DFT results

an In vacancy near the interface of Al2O3 on In-terminated InP(001), 3.5 Å into the InP from interface 1, the upper cation-terminated (001) face of InP against Al2O3, at a site bonded to 4 P; r2SCAN (remark: one site in one model; shallow levels aren't counted; the defect moves or rebonds away from this site); charge state stable throughout the band gap of InP: 1 e
interstitial hydrogen near the interface of a HfO2 layer on In-terminated InP(001), 4.5 Å into the InP from interface 2, the lower cation-terminated (001) face of InP against HfO2, bonded to 1 H at charge +1, bonded to 1 In at charge -1; r2SCAN (remark: one site in one model; shallow levels aren't counted; the defect moves or rebonds away from this site; its depth differs with its charge); charge state stable throughout the band gap of InP: 1 e